- H/Si(111) (1 ML, one H on each top Si), surface Si atom (bonded to 3 Si, and to S of the adsorbate; 0.6 Å below the adsorbate-free surface's top heavy atom) beside adsorbed atomic S, coverage 0.87 × 10¹⁴ cm⁻²: r2SCAN on r2SCAN+rVV10 geometries (remark: at best metastable, as a reacted form is lower; a bond of the surface opens) Bader charge of Si (ground state) 0.36 e, Bader charge of Si (with the core hole, counting its charge) -0.86 e
- 4H-silicon carbide, fluorine-sulfur pair (Fᵢ–S(C)), 4H polytype, +1 charge state, C site with 4 Si neighbors at 1.88–1.90 Å: r²SCAN Bader charge of Si (one atom 1.8 Å from the defect's centre) 2.74 e, Bader charge of Si (mean over 2 atoms 2.2 Å from the defect's centre) 2.70 e, Bader charge of C (mean over 4 atoms 2.6 Å from the defect's centre) -2.68 e, Bader charge of Si (mean over 2 atoms 2.8 Å from the defect's centre) 2.76 e, Bader charge of Si (one atom 3.0 Å from the defect's centre) 2.72 e, Bader charge of Si (one atom 3.2 Å from the defect's centre) 2.74 e